Crystal  Case  Functional  Remark  Energy change from the bare film (per pair of charges put on the faces, negative if favorable) [eV]  Change in ionisation energy from the bare film (from the bulk band edge, mean of both faces) [eV]
unsupported 4-cation-layer (101) slab cleaved from ferroelectric o-Hf0.5Zr0.5O2 (Pca21)  polar axis c, Hf and Zr in alternate planes, 1×2 cell, with 1 × (O²⁻ added on the positive face and O²⁻ taken off on the negative face) per 74 Å² cell  HSE06 on r²SCAN+rVV10 geometries  not checked against measurements; the bare film is only metastable; it may have no barrier to the lower form; only metastable  -0.422  0.54